{"compound": "TaYN2O", "space_group": "Pmc2_1, orthorhombic", "method": "GGA-PBEsol", "harmonic mean of the directional hole effective masses [m₀]": 0.663, "polycrystalline shear modulus in the Voigt-Reuss-Hill approximation [GPa]": 97.27, "aggregate Young's modulus Y (VRH) [GPa]": 245.7, "isotropic Poisson ratio (VRH)": 0.263, "v_L (polycrystal) [km s⁻¹]": 6.001}
{"compound": "InGaSSe", "space_group": "Pm", "method": "r2SCAN+D3(BJ)", "harmonic mean of the directional hole effective masses [m₀]": 0.341}
{"compound": "RbOsF6", "space_group": "R-3m", "method": "MGGAC", "remark": "doubtful", "harmonic mean of the directional hole effective masses [m₀]": 6.941}
{"compound": "NaCsS2", "space_group": "Imm2, orthorhombic", "method": "r²SCAN", "remark": "doubtful: two programs disagree under PBEsol", "harmonic mean of the directional hole effective masses [m₀]": 2.131}
{"compound": "GaBr2I", "space_group": "P-1, triclinic", "method": "r2SCAN+rVV10", "harmonic mean of the directional hole effective masses [m₀]": 0.908}
{"compound": "Zn3HgCdTe5", "space_group": "R3m, rhombohedral", "method": "r²SCAN", "harmonic mean of the directional hole effective masses [m₀]": 0.212}
{"compound": "Cd3ZnHgSe4Te", "space_group": "Cm", "method": "r²SCAN", "harmonic mean of the directional hole effective masses [m₀]": 0.175, "frequency of the highest optical mode at Γ in the computed cell [1/cm]": 205.9, "Cd3Hg2Se4Te–Cd3Zn2Se4Te mixing energy (Cm endmembers as reference) [meV atom⁻¹]": 4.779}
{"compound": "Zn4Mg2Se5Te", "space_group": "P3m1, trigonal", "method": "r2SCAN+SOC", "harmonic mean of the directional hole effective masses [m₀]": 0.302}
{"compound": "BeMgSi2P4", "space_group": "I-4, tetragonal", "method": "GGA-PBEsol", "harmonic mean of the directional hole effective masses [m₀]": 0.368, "polycrystalline shear modulus in the Voigt-Reuss-Hill approximation [GPa]": 46.00, "aggregate Young's modulus Y (VRH) [GPa]": 117.1, "frequency of the highest optical mode at Γ in the computed cell [1/cm]": 523.7, "isotropic Poisson ratio (VRH)": 0.273, "v_L (polycrystal) [km s⁻¹]": 7.866}
{"compound": "Al3AgAs2Te2", "space_group": "P-4m2, tetragonal", "method": "GGA-PBEsol", "remark": "doubtful", "harmonic mean of the directional hole effective masses [m₀]": 0.593}
{"compound": "B2NP", "space_group": "P-4m2", "system": "+2.4% biaxial strain in the (001) plane, other dimensions held", "method": "GFN1-xTB (tight binding)", "harmonic mean of the directional hole effective masses [m₀]": 0.413, "strain energy E_s [meV atom⁻¹]": 16.88, "average in-plane stress (tensile positive) [GPa]": 12.04}
{"compound": "Al2Ga2InN5", "space_group": "I-4m2, tetragonal", "method": "GGA-PBEsol", "remark": "doubtful", "harmonic mean of the directional hole effective masses [m₀]": 0.498}
{"compound": "P4SeS", "space_group": "P-1", "method": "HSE06+D3(BJ)", "harmonic mean of the directional hole effective masses [m₀]": 0.605, "frequency of the highest optical mode at Γ in the computed cell [1/cm]": 528.1, "P2Se–P2S mixing energy (C2/m endmembers as reference) [meV atom⁻¹]": -1.426}
{"compound": "nitrate of potash", "space_group": "R3m, rhombohedral", "system": "biaxial ε_∥ = -0.5%, (10-10) plane", "method": "r2SCAN+D3(BJ)", "harmonic mean of the directional hole effective masses [m₀]": 3.340, "strain energy E_s [meV atom⁻¹]": 0.209, "average in-plane stress (tensile positive) [GPa]": -0.163}
{"compound": "CdAgCuGeS2Te2", "space_group": "C2, monoclinic", "method": "HSE", "remark": "doubtful", "harmonic mean of the directional hole effective masses [m₀]": 0.476}
{"compound": "TaRbOI4", "space_group": "C2, monoclinic", "method": "HSE06+D3(BJ)", "harmonic mean of the directional hole effective masses [m₀]": 0.824, "polycrystalline shear modulus in the Voigt-Reuss-Hill approximation [GPa]": 14.67, "aggregate Young's modulus Y (VRH) [GPa]": 35.05, "frequency of the highest optical mode at Γ in the computed cell [1/cm]": 592.3, "isotropic Poisson ratio (VRH)": 0.195}